Calculated properties

compound  symmetry  theory  result
AgReCl6 (silver rhenium chloride)  #148  r2SCAN meta-GGA  ⟨V_Bader⟩(Ag) 18.6 Å^3; ⟨V_Bader⟩(Re) 12.6 Å^3; ⟨V_Bader⟩(Cl) 26.2 Å^3
Co-Ir compound CoIr  #59  r2SCAN meta-GGA  ⟨V_Bader⟩(Co) 10.1 Å^3; ⟨V_Bader⟩(Ir) 15.3 Å^3
Sc-Pt-Zn compound Sc2Pt5Zn  #55  r2SCAN meta-GGA  ⟨V_Bader⟩(Sc) 9.2 Å^3; ⟨V_Bader⟩(Pt) 19.1 Å^3; ⟨V_Bader⟩(Zn) 11.4 Å^3
Na2Cu5Si4O14  #2  r²SCAN+U  ⟨V_Bader⟩(Na) 8.0 Å^3; ⟨V_Bader⟩(Cu) 11.6 Å^3; ⟨V_Bader⟩(Si) 2.8 Å^3; ⟨V_Bader⟩(O) 15.0 Å^3
Hf4TiZn5  P4/mmm  r2SCAN meta-GGA  ⟨V_Bader⟩(Hf) 16.6 Å^3; ⟨V_Bader⟩(Ti) 12.3 Å^3; ⟨V_Bader⟩(Zn) 18.6 Å^3
Mg-Ti-Al compound MgTiAl2  #123  r2SCAN meta-GGA  ⟨V_Bader⟩(Mg) 5.7 Å^3; ⟨V_Bader⟩(Ti) 14.5 Å^3; ⟨V_Bader⟩(Al) 23.5 Å^3
Sr4As2Se  #227  r²SCAN+rVV10  ⟨V_Bader⟩(Sr) 24.1 Å^3; ⟨V_Bader⟩(As) 53.8 Å^3; ⟨V_Bader⟩(Se) 65.1 Å^3
Tl2BeSiTe4  #121  r²SCAN+rVV10  ⟨V_Bader⟩(Tl) 27.9 Å^3; ⟨V_Bader⟩(Be) 3.3 Å^3; ⟨V_Bader⟩(Si) 15.9 Å^3; ⟨V_Bader⟩(Te) 39.7 Å^3
Ag2V3SeS6  Amm2  r2SCAN meta-GGA  ⟨V_Bader⟩(Ag) 20.3 Å^3; ⟨V_Bader⟩(V) 9.1 Å^3; ⟨V_Bader⟩(Se) 25.2 Å^3; ⟨V_Bader⟩(S) 19.8 Å^3
Ca2HfPt7As3 (calcium hafnium platinum arsenide)  #119  r2SCAN meta-GGA  ⟨V_Bader⟩(Ca) 13.2 Å^3; ⟨V_Bader⟩(Hf) 11.5 Å^3; ⟨V_Bader⟩(Pt) 21.0 Å^3; ⟨V_Bader⟩(As) 18.2 Å^3
Ni-Sn compound Ni7Sn  #225  r2SCAN meta-GGA  ⟨V_Bader⟩(Ni) 11.3 Å^3; ⟨V_Bader⟩(Sn) 13.9 Å^3
V-Cr-Mn compound V3Cr4Mn  #123  r2SCAN meta-GGA  ⟨V_Bader⟩(V) 11.6 Å^3; ⟨V_Bader⟩(Cr) 13.8 Å^3; ⟨V_Bader⟩(Mn) 13.7 Å^3